We ran transition-state theory on rev-vdW-DF2//r²SCAN+rVV10 on the reaction HfCl4 → HfCl3* + Cl* at a full inhibitor layer of FC6H4NH2 (bound by FC6H4NH2 + OH* → C6H5NF* + H2O; 3.3 per nm²) on amorphous HfO2 with 6.7 OH per nm² (1.19 nm² cell, gas at 10 Pa) (remark: not checked against measurements; from a constrained structure, not a true saddle; one patch of a glass that a learned potential made; the top may be a constrained point on the way into the layer; the top of the way in, as none of the reaction's own was located; with estimated vibrations) and found that its log10(r_net / s⁻¹) per site at 150 °C, competing reactions neglected is -6.3, its log10(r_net / s⁻¹) per site at 250 °C, competing reactions neglected is -5.3 and its log10(r_net / s⁻¹) per site at 350 °C, competing reactions neglected is -4.7.
When the reaction N-H* + Si(NCO)4 → N-Si(NCO)3* + HNCO on amorphous Si3N4 with 4.3×10¹⁴ cm⁻² NH2 and 4.3×10¹⁴ cm⁻² NH (1.16 nm² supercell, gas pressure 10 Pa) is calculated with transition-state theory on HSE06-D3(BJ)//r²SCAN+rVV10 (remark: r2SCAN+rVV10 missed its lab check on sticking probabilities; its edge-sharing tetrahedra may be unusually reactive; one patch of a glass that a learned potential made; the slab has a lower form), the log10(r_net / s⁻¹) per site at 150 °C, competing reactions neglected is 2.7, the log10(r_net / s⁻¹) per site at 250 °C, competing reactions neglected is 1.4, the log10(r_net / s⁻¹) per site at 350 °C, competing reactions neglected is 0.5 and the log10(r_net / s⁻¹) per site at 450 °C, competing reactions neglected is -0.2.
When the reaction [C4H10N]* + MoO2Cl2 → Cl* + [C4H10N]MoO2Cl* at a full inhibitor layer of butylamine (bound by BuNH2 → C4H10N* + ½ H2; 5.6 per nm²), less one molecule per cell, on clean TiN (100) facet (1.78 nm² supercell, gas pressure 10 Pa) is calculated with transition-state theory on optB88-vdW//r²SCAN+rVV10 (remark: not checked against measurements; from a constrained structure, not a true saddle; in the adsorbed product the ligand only bridges to the surface; no saddle was found; the product can fall back, so it assumes a further step that takes 1 s; the separated products may be too high; with estimated vibrations), the log10(r_net / s⁻¹) per site at 250 °C, competing reactions neglected is -1.3, the log10(r_net / s⁻¹) per site at 400 °C, competing reactions neglected is -1.0 and the log10(r_net / s⁻¹) per site at 550 °C, competing reactions neglected is -0.9.
We ran transition-state theory on r²SCAN+rVV10 on the reaction O-H* + Hf(NMe2)4 → O-Hf(NMe2)3* + HNMe2 (Hf(NMe2)4 = tetrakis(dimethylamido)hafnium) at a full inhibitor layer of (dimethylamino)trimethylsilane (bound by SiMe3(NMe2) + H* → SiC3H9* + C2H7N; 3.3 per nm²), less one molecule per cell, on Si0.5Ge0.5(100) surface with each dimer's Si bearing OH and its Ge bearing H, on alternate sides of the dimer row (1.22 nm² supercell, gas pressure 10 Pa) (remark: not checked against measurements; from a constrained structure, not a true saddle; one random arrangement of the alloy; with estimated vibrations) and found that its log10(r_net / s⁻¹) per site at 150 °C, competing reactions neglected is -0.8, its log10(r_net / s⁻¹) per site at 250 °C, competing reactions neglected is -1.9 and its log10(r_net / s⁻¹) per site at 350 °C, competing reactions neglected is -2.6.
When the reaction Ru(dmbd)(CO)3 → Ru(dmbd)(CO)2* + CO (Ru(dmbd)(CO)3 = tricarbonyl(2,3-dimethylbutadiene)ruthenium) on adsorbate-free amorphous Al2O3 (1.11 nm² supercell, gas pressure 10 Pa) is calculated with transition-state theory on rev-vdW-DF2//r²SCAN+rVV10 (remark: this method missed its lab check on sticking probabilities; one patch of a glass that a learned potential made), the log10(r_net / s⁻¹) per site at 150 °C, competing reactions neglected is -3.5, the log10(r_net / s⁻¹) per site at 250 °C, competing reactions neglected is -3.2, the log10(r_net / s⁻¹) per site at 350 °C, competing reactions neglected is -3.0 and the log10(r_net / s⁻¹) per site at 450 °C, competing reactions neglected is -2.8.
We ran transition-state theory on optB88-vdW//r²SCAN+rVV10 on the reaction AlCl3 → AlCl* + Cl* + Cl* at a full inhibitor layer of (dimethylamino)trimethylsilane (bound by SiMe3(NMe2) → SiC5H14N* + ½ H2; 2.0 per nm²) on bare Mo(110) (1.54 nm² cell, gas at 10 Pa) (remark: not checked against measurements; a higher saddle may lie on the way; the inhibitors move aside, over an unknown barrier; with estimated vibrations) and found that its log10(r_net / s⁻¹) per site at 150 °C, competing reactions neglected is 4.2, its log10(r_net / s⁻¹) per site at 250 °C, competing reactions neglected is 3.8 and its log10(r_net / s⁻¹) per site at 350 °C, competing reactions neglected is 3.3.
We ran transition-state theory on optB88-vdW//r²SCAN+rVV10 on the reaction O-H* + MoCl5 → O-MoCl4* + HCl at a full inhibitor layer of ethanol (bound by EtOH + OH* → C2H5O* + H2O; 3.4 per nm²) on a-WO3 with 4.1 OH/nm² (W native oxide model) (1.46 nm² supercell, gas pressure 10 Pa) (remark: not checked against measurements; a surface atom is drawn up, over an unknown barrier; from a constrained structure, not a true saddle; one patch of a glass that a learned potential made; the products lie above the transition state; with estimated vibrations) and found that its log10(r_net / s⁻¹) per site at 250 °C, competing reactions neglected is 4.0, its log10(r_net / s⁻¹) per site at 400 °C, competing reactions neglected is 3.7 and its log10(r_net / s⁻¹) per site at 550 °C, competing reactions neglected is 3.3.
We ran transition-state theory on rev-vdW-DF2//r²SCAN+rVV10 on the reaction Hf(NMe2)4 → C8H23HfN4* + H* (by C-H scission; Hf(NMe2)4 = tetrakis(dimethylamido)hafnium) at a full inhibitor layer of octylphosphonic acid (bound by OctPO3H2 → PC8H18O3* + ½ H2; 5.4 per nm²), less one molecule per cell, on clean (110) surface of tungsten (1.48 nm² supercell, gas pressure 10 Pa) (remark: not checked against measurements; from a constrained structure, not a true saddle; the final products' energy is unknown; the inhibitors move aside, over an unknown barrier; the reference layer relaxed to a lower form; with estimated vibrations) and found that its log10(r_net / s⁻¹) per site at 150 °C, competing reactions neglected is -82.9, its log10(r_net / s⁻¹) per site at 250 °C, competing reactions neglected is -68.4 and its log10(r_net / s⁻¹) per site at 350 °C, competing reactions neglected is -58.5.